First-principles data

Within HSE06, ZrSnSiGeO8 [I-4m2] is found to have a B0 of 211 GPa.
shandite-type Pd₃Tl₂S₂ was studied in r2SCAN, where its B0 equals 61 GPa.
MoRh₄ [I4/m] was studied in PBEsol, where its B0 equals 297 GPa.
TiTa₅Al₂C₄ [P3̄m1] was studied in PBEsol, where its B0 equals 226 GPa.
MgTi₄InN₂ [P6̄m2] was studied in SevenNet-0 (machine-learned potential), where its B0 equals 103 GPa.
BaMgAg [I4/mmm] was studied in PET-OMAD-S (machine-learned potential), where its B0 equals 23 GPa.
Within PET-OMat-S (machine-learned potential), SrMgAg [P4/nmm] is found to have a B0 of 27 GPa.
ZnGa₂Po₂Te₂ [C2] was studied in PET-MAD-S 1.6 (machine-learned potential), where its B0 equals 33 GPa.
Si₁₃C [Imm2] was studied in PBEsol, where its B0 equals 99 GPa.
Within MACE-MPA-0 (machine-learned potential), MoW₃Cr₂Pd₂N₂ [Fmmm] is found to have a B0 of 280 GPa.
Ca₂Pd₆Ga [C2/m] was studied in PBEsol, where its B0 equals 115 GPa.
Within PBEsol, Ga₆As₅N [P31m] is found to have a B0 of 80 GPa.
Within PBEsol, ordered Ta₀.₅Nb₀.₅Au₂ [Cmmm] is found to have a B0 of 213 GPa.
Rh₃Cu₅ [Cmmm] was studied in SevenNet-l3i5 (machine-learned potential), where its B0 equals 158 GPa.
Within MEAM (force field), Ti₄Co [I4/m] (remark: doubtful: it relaxed to a cell whose proportions differ from the given one's by over 8%) is found to have a B0 of 125 GPa.
Within PBEsol, NiGeP3 [Cc] is found to have a B0 of 117 GPa.
Within PET-MAD-S 1.6 (machine-learned potential), Ca2Ag2Al5Ga [Amm2] is found to have a B0 of 67 GPa.
La₂SnSe₅ [Pbam] was studied in MACE-MPA-0 (machine-learned potential), where its B0 equals 59 GPa.
Within PBEsol, Sc2LiAlGa [Pmc21] is found to have a B0 of 63 GPa.
Within PET-MAD-S 1.6+D3(BJ) (machine-learned potential), CsMgTlCl₆ [P312] is found to have a B0 of 19 GPa.
BaSr₂In₃ [P4/mmm] was studied in PBEsol, where its B0 equals 30 GPa.
Within PBEsol, Mg2Zn3O5 [C2] is found to have a B0 of 134 GPa.
CaLa₄Ag₅ [P4/mmm] was studied in PBEsol, where its B0 equals 53 GPa.
Within PET-OMat-S (machine-learned potential), CdIn₂SnAsP₃ [Cm] is found to have a B0 of 54 GPa.
HfSn₂S₅Se [Cm] was studied in PET-MAD-S 1.6+D3(BJ) (machine-learned potential), where its B0 equals 36 GPa.
BaMn₂Al₉ [P6/mmm] was studied in HSE06 (remark: doubtful), where its B0 equals 65 GPa.
Within SevenNet-l3i5 (machine-learned potential), Ca₂IrPtSn₄ [Amm2] is found to have a B0 of 67 GPa.
Within PET-OMat-S (machine-learned potential), CoNi₂Cu [P4/mmm] is found to have a B0 of 181 GPa.
Fe₅Pt₄Pd [P2/m] was studied in PET-OMat-S (machine-learned potential), where its B0 equals 214 GPa.
RbKCdSi [Amm2] was studied in r2SCAN, where its B0 equals 17 GPa.
Within HSE06, Rb₂PdBr₂ClI [Amm2] is found to have a B0 of 10 GPa.
Zr₂Co₃Si₄ [Cmce] was studied in PET-OMat-S (machine-learned potential) (remark: doubtful: the cell is unstable against strain in DFT), where its B0 equals 179 GPa.